Simulation summary

When the recoil ejection of H2O from the surface of (0001) surface of α-quartz SiO2 bearing 9.7 geminal silanols per nm², with 4.2 HCl per nm² added (kick along the outward normal to the group H2O as a whole, which has 1 O-Si bond to the surface and whose O lies 3.30 Å below the highest atom, 1.44 nm² cell at 0 K, one trajectory after a recoil of 7.016 eV) is calculated with r²SCAN molecular dynamics (remark: may be off, as the trajectory didn't conserve energy well), the largest displacement in the slab (as the H2O comes clear) is 2.61 Å.